| compound | system | functional | remark | ¹⁷O quadrupolar coupling constant C_Q [MHz] |
|---|---|---|---|---|
| low-density a-InGaZnO4 model with ρ = 5.53 g·cm⁻³ | O atom (bonded to 3 In and 1 Zn at 2.02 to 2.30 Å), defect-free, quenched sample 7 | r2SCAN with semicore states | such values missed their lab check; a learned potential made the glass | 2.00 |